GaCa3N3 [P2_1/c, No. 14] by r2SCAN => number of 4s electrons per gallium atom in filled states 0.8, gallium 4s band centre (filled states only, valence band top at zero) -7.31 eV, number of 4p electrons per gallium atom in filled states 1.4, gallium 4p band centre (filled states only, valence band top at zero) -4.40 eV, number of 2p electrons per nitrogen atom in filled states 4.7, nitrogen 2p band centre (filled states only, valence band top at zero) -1.27 eV
Sn2PbSe2S [Fmm2, No. 42] by r²SCAN+rVV10 => a-axis hole mass m_h,a 0.14 m0, m*_h,∥c 0.16 m0, hole effective mass along b 0.42 m0
ScTlCs2F6 [Fm-3m, No. 225] by HSE06 => calculated min. direct gap 6.60 eV, bandgap calculated with spin–orbit coupling (SOC) 5.95 eV, calculated lowest direct energy gap with spin–orbit effects 6.02 eV
BiSnMg14 [Amm2, No. 38] by r2SCAN => number of 6p electrons per bismuth atom in filled states 4.3, E_F-referenced center of mass of the occupied Bi 6p partial DOS -3.43 eV
Tl5PaTe4 [C2/m] by r²SCAN+rVV10 => shortest Pa–Te distance 3.07 Å, shortest Tl–Te distance 3.22 Å, Tl–Tl nearest-neighbor distance 3.30 Å
UInCsTe3 [P2_1/m, No. 11] by r²SCAN+rVV10 => EFG V_zz (Cs) -4.48 ×10²¹ V/m², cesium electric field gradient (EFG) asymmetry parameter 0.82, Cs quadrupolar coupling constant C_Q (absolute value) 0.372 MHz, highest nuclear quadrupole resonance frequency of cesium 0.074 MHz, EFG V_zz (In) 4.55 ×10²¹ V/m², indium electric field gradient (EFG) asymmetry parameter 1
BiY3O6 [R-3, No. 148] by r2SCAN => C11 219 GPa, C12 87.8 GPa, C13 114 GPa, C33 199 GPa, C44 55.6 GPa, C14 0.1 GPa
Ag3Ca2Ge2 [C2/m, No. 12] by r2SCAN => Ca 3d projected DOS at the Fermi level (states/eV per Ca atom) 0.27, Ag 4d projected DOS at the Fermi level (states/eV per Ag atom) 0.043, Ge 4s projected DOS at the Fermi level (states/eV per Ge atom) 0.025, Ge 4p projected DOS at the Fermi level (states/eV per Ge atom) 0.40